compound; symmetry; system; theory; remark; result
CdSnAsP; No. 5; ordered C2 structure with 67% unlike-atom pairs; PET-OMat-S (machine-learned potential); -; energy relative to the I212121 order -0.006 meV/atom
Ru₅Ni₃; No. 229; -; PBEsol; doubtful: the cell is unstable against strain in DFT; "elastic constant C11 209.9 GPa; elastic constant C12 326.4 GPa; elastic constant C44 182.2 GPa"
Re3FePdNi3; P4mm; -; HSE06; -; magnetic moment 0.60 μB per atom
Ir7Sn; Fm-3m; +1.6% uniaxial strain along [110]; HSE12; -; density of states within about 0.2 eV of the Fermi level 0.449 states/eV per atom
CoAg₆; No. 166; -; PBEsol; -; "density of states within about 0.2 eV of the Fermi level 0.861 states/eV per atom; spin polarisation near the Fermi level -65.86 %; largest spin moment on one atom 1.729 μB"
CaH₂S₂; No. 164; at the lattice parameters of SrH₂S₂; r²SCAN+rVV10; -; "mean distance to the nearest neighbour 1.665 Å; mean distance from the Ca site to its 6 nearest neighbours 2.946 Å"
Mn₈Sn; No. 139; -; PBEsol; -; volume 11.4 Å³ per atom
LaY₄ScO₉; No. 8; -; ωB97X; -; computed smallest direct gap 10.65 eV
Pd7Cu; Fmmm; -; r2SCAN; -; volume 14.6 Å³ per atom
Cs₂NbVS₄; No. 187; -; PBEsol; -; volume 21.0 Å³ per atom
Co4SiGe; Pmn21; -; PBEsol+DMFT; -; computed band gap 0.00 eV
Y₄AlSiNO₈; No. 14; -; r²SCANh; -; computed smallest direct gap 5.292 eV